PBEsol gives Pca2_1 HfO2 with 12.5 cat.% La filling consecutive cation layers one by one along the a axis and compensating V_O on 3.12% of O sites (cell and ions relaxed to zero stress, Hf28La4O62 cell, single-domain state, 1 along the long axis, 3 along P measured from the fluorite phase) (remark: not checked against measurements) a C44 of 72 GPa, a C55 of 69 GPa and a C66 of 93 GPa.

PBEsol predicts that Y,H-codoped polar orthorhombic HfO2 (Pca2₁) with Y on 3.12% of cation sites and H on 1.56% of anion sites (at zero stress, single quasirandom Hf31YO63H supercell without domain walls, tensor axes: 1 long axis, 3 along P (P = 0 in fluorite)) (remark: not checked against measurements) has a C44 of 89 GPa, a C55 of 89 GPa and a C66 of 129 GPa.

LDA predicts that polar orthorhombic (Pca21) Hf0.5Zr0.5O2 with Ho on 18.8% of the cation sites and compensating vacancies on 4.69% of the O sites (stress-free, one quasi-random Hf13Zr13Ho6O61 cell, single domain, axis 1 the long one and 3 along the polarization as counted from fluorite) (remark: not checked against measurements; the polar phase is strongly distorted; a more distorted form of the stress-free polar phase is lower) has a C44 of 57 GPa, a C55 of 59 GPa and a C66 of 78 GPa.